{"compound": "Cs4KBr5", "space_group": "#166", "method": "r²SCAN", "E_f [eV atom⁻¹]": -2.01}
{"compound": "Cs2HBr", "space_group": "#166", "method": "r²SCAN", "E_f [eV atom⁻¹]": -1.12}
{"compound": "K2TaVN4", "space_group": "C2221", "system": "no spin", "method": "r²SCAN+rVV10", "E_f [eV atom⁻¹]": -1.04}
{"compound": "berlinite-type boron orthophosphate", "method": "r²SCAN", "E_f [eV atom⁻¹]": -2.44}
{"compound": "Bi2Ni3Mn2O12", "space_group": "#146", "method": "r²SCAN", "E_f [eV atom⁻¹]": -1.28}
{"compound": "Fe5Si3C", "space_group": "P63/mcm", "method": "GGA-PBEsol", "E_f [eV atom⁻¹]": -0.34}
{"compound": "InCrCl3", "space_group": "#9", "method": "r²SCAN+U+rVV10", "E_f [eV atom⁻¹]": -1.18}
{"compound": "TlY2F7", "space_group": "#12", "method": "GGA-PBE", "E_f [eV atom⁻¹]": -3.58}
{"compound": "MgCN2 (magnesium carbodiimide)", "space_group": "#166", "method": "GGA-PBE", "E_f [eV atom⁻¹]": -0.60, "experiment": "formation enthalpy -60.3 kcal/mol (298 K)"}
{"compound": "CuCoMnO4", "space_group": "#74", "method": "r²SCAN+U", "E_f [eV atom⁻¹]": -1.40}
{"compound": "Os2FeSi", "space_group": "Fm-3m", "method": "r²SCAN", "E_f [eV atom⁻¹]": -0.16}
{"compound": "CsIr2SnAs", "space_group": "#107", "method": "r²SCAN", "E_f [eV atom⁻¹]": -0.42}
{"compound": "HfSeS", "space_group": "R-3m", "method": "r²SCAN+rVV10", "E_f [eV atom⁻¹]": -1.67}
{"compound": "KBePO4 (potassium beryllium phosphate)", "space_group": "#33", "method": "r²SCAN", "E_f [eV atom⁻¹]": -2.70}
{"compound": "BaLu2O4", "space_group": "#63", "method": "r²SCAN", "E_f [eV atom⁻¹]": -3.53}
{"compound": "Na3Os2O7", "space_group": "#139", "method": "r²SCAN", "E_f [eV atom⁻¹]": -1.44}